fluorinated α-Al<sub>2</sub>O<sub>3</sub>(0001) with 10.2 F/nm², reaction Al* + 3 F* + Hhfac(g) → Al vacancy + AlF2(hfac)(g) + HF(g) at a top Al atom (originally bonded to 3 F and 3 O), in a rebuilt form of the surface, 1.37 nm² cell by rev-vdW-DF2//r²SCAN+rVV10 (remark: r2SCAN+rVV10 missed its lab check on which materials etch; the starting site has a lower form; the surface has many rebuilt forms, and lower ones may exist) => overall reaction energy, normalized per atom removed 3.22 eV
crystalline AlF<sub>3</sub> in R-3c, etch reaction AlF3(s) + PMe3(g) → AlF3(PMe3)(g) by RPBE//r²SCAN+rVV10 (remark: only r2SCAN+rVV10 has a lab check's verdict) => overall reaction energy, normalized per atom removed 0.50 eV
crystalline HfF<sub>4</sub> in C2/c, etch reaction HfF4(s) + CO(g) → HfF4(CO)(g) by ωB97M-V//r²SCAN+rVV10 (remark: only r2SCAN+rVV10 has a lab check's verdict) => overall reaction energy, normalized per atom removed 2.46 eV
bulk ZrF4 in C2/c, etch reaction ZrF4(s) + 2 HI(g) → ZrF2I2(g) + 2 HF(g) by r²SCAN+rVV10 => overall reaction energy, normalized per atom removed 3.19 eV
β-ZrF<sub>4</sub>(100) with one ZrF<sub>4</sub> adunit, reaction Zr* + 4 F* + C2H6(g) → ZrF3(C2H5)(g) + HF(g) at the added Zr atom (originally bonded to 6 F), 1.54 nm² cell by r²SCAN+rVV10 (remark: this method missed its lab check on which materials etch) => overall reaction energy, normalized per atom removed 4.47 eV
amorphous HfO2 with 6.7 F per nm², reaction Hf* + 4 F* + 4 CH3OH(g) → Hf vacancy + Hf(OCH3)4(g) + 4 HF(g) at a top Hf atom (originally bonded to 5 F and 1 O), 1.19 nm² cell by ωB97M-V//r²SCAN+rVV10 (remark: r2SCAN+rVV10 missed its lab check on which materials etch; one patch of a glass that a learned potential made; the surface is metastable, as it has a lower form) => overall reaction energy, normalized per atom removed 6.27 eV
crystalline SnF<sub>4</sub> in I4/mmm, etch reaction SnF4(s) + pyridine(g) → SnF4(py)(g) (py = pyridine) by r²SCAN+rVV10 => overall reaction energy, normalized per atom removed 0.68 eV
crystalline NiCl<sub>2</sub> in R-3m, etch reaction NiCl2(s) + DME(g) → NiCl2(DME)(g) (DME = 1,2-dimethoxyethane) by RPBE//r²SCAN+rVV10 (remark: only r2SCAN+rVV10 has a lab check's verdict) => overall reaction energy, normalized per atom removed 0.54 eV